{"formula": "Na3VO4·3H2O", "sg": "R3", "xc": "r2SCAN", "rms thermal displacement of Na atoms parallel to c at 298 K [Å]": 0.119, "rms thermal displacement of Na atoms normal to the c axis at 298 K [Å]": 0.124, "rms thermal displacement of V atoms parallel to c at 298 K [Å]": 0.083, "rms thermal displacement of V atoms normal to the c axis at 298 K [Å]": 0.085, "rms thermal displacement of O atoms parallel to c at 298 K [Å]": 0.108, "rms thermal displacement of O atoms normal to the c axis at 298 K [Å]": 0.114}
{"formula": "α-cristobalite-type SiO2(111)–Cu(111) interface", "xc": "r2SCAN+rVV10", "remark": "this method failed a lab check: a work of adhesion's change between two substrates", "work of separation W_sep [J m⁻²]": 0.26, "min(W_sep, 2γ_metal) [J m⁻²]": 0.26, "equilibrium wetting angle θ_eq [°]": 149, "measured": "Cu on SiO2: work of adhesion 1.44 J/m² (1273 K, solid metal, contact angle)"}
{"formula": "Sr5AuZn4", "sg": "P4/mmm, #123", "case": "Au-197 Moessbauer spectrometry", "xc": "r2SCAN", "gold quadrupole splitting Δ [mm/s]": -0.61, "principal component of the electric field gradient at the gold site [×10²¹ V/m²]": -5.79, "asymmetry parameter of the electric field gradient at Au": 0.00}
{"formula": "Cu2CdSiSe2S2", "sg": "Fmm2, #42", "xc": "HSE06 with spin–orbit coupling", "900 K conductivity-to-relaxation-time ratio (undoped) [×10¹⁸ per Ω m s]": 6.4e-05}
{"formula": "double perovskite Ba2YSbO6", "case": "Y vacancy (V(Y))", "xc": "r2SCAN with HSE06 band edges", "(3+/2+) charge transition level above the VBM [eV]": 0.34, "(2+/+) charge transition level above the VBM [eV]": 0.88, "(+/0) charge transition level above the VBM [eV]": 1.11, "(+/0) charge transition level below the CBM [eV]": 4.61}
{"formula": "ScZrTiIn", "sg": "P4/nmm, #129", "xc": "r2SCAN", "paramagnetic Curie temperature θ_p [K]": -182}
{"formula": "Y2FeIrO7", "sg": "Imma, #74", "xc": "r2SCAN+U", "principal component of the electric field gradient at the iridium site [×10²¹ V/m²]": 17.9, "asymmetry parameter of the electric field gradient at Ir": 0.43, "Ir NQCC (absolute value) [MHz]": 353, "highest zero-field quadrupole resonance frequency of the Ir nuclei [MHz]": 182}
{"formula": "BaRhIrSb2", "sg": "I-4m2, #119", "xc": "r2SCAN+rVV10", "Ir NQCC (absolute value) [MHz]": 38.8, "highest zero-field quadrupole resonance frequency of the Ir nuclei [MHz]": 19.4}
{"formula": "HfTe5", "sg": "Cmcm, #63", "xc": "HSE06 with spin–orbit coupling", "S_a (undoped, 900 K) [μV/K]": -18, "intrinsic c-axis thermopower at 300 K [μV/K]": -141}
{"formula": "wolframite InNbO4", "case": "Nb self-interstitial (Nb(i)), growth conditions giving the lowest defect formation energy", "xc": "r2SCAN with HSE06 band edges", "E_form at the VBM (q = -1) [eV]": 8.21}
{"formula": "Ni2RhPt8", "sg": "P-1, #2", "xc": "r2SCAN", "asymmetry parameter of the electric field gradient at Rh": 0.50}
{"formula": "Ti4MnIn3", "sg": "P4/mmm, #123", "xc": "r2SCAN with spin–orbit coupling", "manganese orbital moment m_orb for S ∥ a [Bohr magnetons]": 0.009}
{"formula": "MgV2I6", "sg": "C2/m, #12", "xc": "r2SCAN with spin–orbit coupling", "orbital magnetic moment of vanadium with spins along [0.09 0 1] [Bohr magnetons]": 0.017, "m_orb(V) for M ∥ b [Bohr magnetons]": 0.016}
{"formula": "HfZr2Ir2CuAl3", "sg": "Amm2, #38", "xc": "r2SCAN", "principal component of the electric field gradient at the hafnium site [×10²¹ V/m²]": 21.0, "asymmetry parameter of the electric field gradient at Hf": 0.18, "Hf NQCC (absolute value) [MHz]": 1713, "highest zero-field quadrupole resonance frequency of the Hf nuclei [MHz]": 366}
{"formula": "C9H6CrO3", "sg": "P2_1/m, #11", "case": "F substituting for O (F(O)), 4f site at (0.43, 0.06, 0.28)", "xc": "r2SCAN+rVV10 with HSE06 band edges", "(0/-) charge transition level below the CBM [eV]": 0.66}
{"formula": "Mg2ZnN2", "sg": "I4/mmm, #139", "case": "Zn antisite on the N site (Zn(N))", "xc": "r2SCAN with HSE06 band edges", "remark": "further charges may be stable", "(2+/+) charge transition level below the CBM [eV]": 0.27, "(+/0) charge transition level above the VBM [eV]": 1.29}